Calculated properties

Calculations on a Sc atom occupying a Hf lattice site (Sc_Hf) in o-HfO2 (Pca2_1) (charge +1, spin 1, about C1 symmetry, nucleus: Hf with 7 O at 2.09 to 2.22 Å, 2.14 Å from the atom with the most spin) with DD-PBE0 on HSE06 geometries (remark: a lower, rearranged state exists; the electron may be partly the host's own; the isotropic part lacks core polarization) yield a Hf-177 isotropic HFCC of -10.1 MHz and a ¹⁷⁷Hf anisotropic hyperfine parameter b (A∥ = a + 2b) of -0.39 MHz.